rhombohedral ordered MgZr₀.₅Ti₀.₅O₃ in R3, No. 146, biaxial ε∥ = -1.2%, (112̄0) plane / rigid-ion Morse (force field) / strain-induced change in total energy 3.508 meV/atom / average in-plane stress (tensile positive) -4.312 GPa
rhombohedral Te₂Se in R3m, No. 160, biaxial ε∥ = -2.4%, (0001) plane / PET-OMat-S+D3(BJ) (machine-learned potential) / volume 28.5 Å^3/atom
trigonal SnAl₂CdO₆ in P3̄m1, No. 164 / PBEsol+D3 (remark: doubtful: it includes the strain energy of another functional's geometry) / formation energy -2.08 eV/atom
ordered ScSbS₀.₅Te₂.₅, isolated sheet / rev-vdW-DF2 (remark: doubtful: it includes the strain energy of another functional's geometry) / formation energy -0.70 eV/atom
cubic SnCuNi₂ in Fm3̄m, No. 225, shear strain of +3% between the [110] and [001] directions / HSEsol / calculated energy gap 0.00 eV
Lu4CuIn3 in P4/mmm / PET-OMat-S (machine-learned potential) / volume 23.7 Å^3/atom
hexagonal NbScCN in P6̄m2, No. 187 / rVV10 / electronic DOS in a window of about ±0.2 eV centered on the Fermi energy 0.373 states/eV per atom
tetragonal Cu₂NaSbS₄ in I4̄2m, No. 121 / PET-MAD-S 1.6 (machine-learned potential) (remark: without LO-TO splitting) / highest-frequency Γ mode without LO–TO splitting 346 cm-1